Computed values

At the rev-vdW-DF2 level, the Ni<sub>2</sub>Al<sub>3</sub> (0001) surface (P-3m1) (outer planes as cut: Ni/Al/Al/Ni at depths of 0.0/1.0/2.4/3.5 Å, axes: 4.0 × 4.0 × 4.9 Å) (remark: not checked against measurements) shows a surface energy (at mid-range chemical potentials) of 3.1 J m-2, a surface energy (Al-poor limit) of 3.0 J m-2 and a surface energy (Al-rich limit) of 3.2 J m-2. According to one-shot HSE06 on r²SCAN+rVV10 orbitals and geometries, a freestanding Hf<sub>0.5</sub>Zr<sub>0.5</sub>O<sub>2</sub> membrane with (010) faces and 8 cation layers, derived from the antipolar orthorhombic Pbca polymorph (clean slab, Hf and Zr on alternating planes, indexed to a 10.0 × 5.2 × 5.1 Å bulk cell) (remark: not checked against measurements) has a surface energy (mean of both faces) of 1.7 J m-2, a total energy relative to the bulk m-phase (P21/c) of 382.9 meV per cation and an energy of the parent bulk crystal relative to the bulk monoclinic (P21/c) phase of 54.8 meV per cation. According to PBEsol on r²SCAN+rVV10 geometries, a free-standing (01-11) film of 6 cation layers cut from hexagonal (P-3m1) La2O3 (Miller indices referred to a 3.9 × 3.9 × 6.1 Å cell, 2×1 surface cell, 1 NH<sub>3</sub> adsorbed per 55 Å² cell on each surface) (remark: not checked against measurements) has a surface energy (mean of both faces, relative to the crystal and free NH3 at 0 K) of 0.5 J m-2, an energy relative to the bulk hexagonal (P-3m1) phase and free NH3 at 0 K of 151.9 meV per cation and an average adsorption energy E<sub>ads</sub> per NH<sub>3</sub> molecule, referenced to the clean slab (negative if favourable) of -0.638 eV. According to r²SCAN on r²SCAN+rVV10 geometries, a freestanding (110)-oriented rutile GeO<sub>2</sub> (P42/mnm) film 4 cation layers thick ((2×1) surface cell of 36 Å², 2 H<sub>2</sub>O adsorbed per side) (remark: the same calculation in r2SCAN+rVV10 missed its lab check) has a surface energy (mean of both faces, relative to the crystal and free H2O at 0 K) of -0.1 J m-2 and an average adsorption energy E<sub>ads</sub> per H<sub>2</sub>O molecule, referenced to the clean slab (negative if favourable) of -1.452 eV. According to HSE06 on r²SCAN+rVV10 geometries, a free-standing (001) film of 8 cation layers cut from polar orthorhombic (Pca21) ZrO2 (polar axis c, with 1 × (F⁻ added on the positive face and O replaced by F on the negative face) per 27 Å² cell) (remark: not checked against measurements) has a surface energy (mean of both faces, relative to the crystal and free HF and H2O at 0 K) of 0.9 J m-2, an energy above the monoclinic bulk (space group P21/c), with HF and H<sub>2</sub>O referenced to the free molecules at 0 K of 260.3 meV per cation, an energy of the parent bulk crystal relative to the bulk monoclinic (P21/c) phase of 62.7 meV per cation and an electron potential energy in vacuum outside the positive polar surface minus that outside the negative one of -0.86 eV. According to optB88-vdW//rev-vdW-DF2, the niobium disilicide (11-20) surface (P6<sub>4</sub>22) (outer planes as cut: NbSi2/Nb2Si2/Si2/NbSi2 at depths of 0.0/1.2/1.3/2.4 Å) (remark: not checked against measurements) has a surface energy of 2.2 J m-2. According to r²SCAN+rVV10, a freestanding (100)-oriented tetragonal HfO<sub>2</sub> (P42/nmc) thin film with a thickness of 8 cation layers (hkl in the 3.6 × 3.6 × 5.2 Å cell setting, 1 NH<sub>3</sub>/37 Å² adsorbed on each face) (remark: not checked against measurements; it may have no barrier to the lower form; only metastable) has a surface energy (mean of both faces, relative to the crystal and free NH3 at 0 K) of 1.2 J m-2, a relative energy ΔE taking the bulk m-phase (P21/c) and isolated NH<sub>3</sub> at 0 K as zero of 478.8 meV per cation and a relative energy (vs. this slab's lowest-energy structure found) of 41 meV per cation. According to optB88-vdW//rev-vdW-DF2, the iridium monosilicide (102) surface (Pnma) (outer planes as cut: Ir/Si/Ir/Si at depths of 0.0/0.6/0.9/1.0 Å, axes: 5.6 × 3.3 × 6.3 Å) (remark: not checked against measurements) has a surface energy of 2.3 J m-2. According to optB88-vdW//rev-vdW-DF2, the nickel monosilicide (011) surface (Pnma) (outer planes as cut: Ni2/Si2/Si2/Ni2 at depths of 0.0/0.8/1.7/2.5 Å, axes: 5.2 × 3.4 × 5.6 Å) (remark: not checked against measurements) has a surface energy of 2.4 J m-2. At the optB88-vdW//rev-vdW-DF2 level, the vanadium trialuminide (001) surface (I4/mmm) (outer planes as cut: AlV/Al2/AlV/Al2 at depths of 0.0/2.1/4.1/6.2 Å, axes: 3.8 × 3.8 × 8.3 Å) (remark: not checked against measurements) shows a surface energy (at mid-range chemical potentials) of 2.3 J m-2. At the PBEsol level, the (11 -1 1) surface plane of copper (Fm-3m) (miscut from (100), without reconstruction) (remark: not checked against measurements) shows a surface energy of 1.8 J m-2. According to r²SCAN+rVV10 on rescaled PBEsol geometries, the molybdenum (320) surface (Im-3m) (miscut from (110), without reconstruction) (remark: not checked against measurements) has a surface energy of 3.6 J m-2. Experiment gives Mo (Im-3m) a mean surface energy of 1.96 J/m² (at melting point).